DFT results

compound, space group, method, result
NiHfS3, P-31c, r2SCAN+rVV10, heat of formation -1.22 eV per atom
Y3WN5, Pnma, r2SCAN, density 6.25 g/cm3; formation energy ΔE_cp relative to the most competing phases 19 meV/atom; cohesive energy of the solid 6.45 eV per atom
SrAg2F4, I4/mcm, r2SCAN+rVV10, cell volume per atom 15.9 Å³/atom
Y2Zn2TaN5, Cmc2_1, r2SCAN, heat of formation -1.01 eV per atom
AuF2, Immm, r2SCAN, incompressibility 32 GPa
Ge2Sb2Se7, Cmcm, r2SCAN+rVV10, heat of formation -0.26 eV per atom
Ni2InAlO5, Pmma, r2SCAN+U, magnetization M 0.00 Bohr magnetons per atom
BiAl3O6, P2_1/c, r2SCAN+rVV10, magnetization M 0.00 Bohr magnetons per atom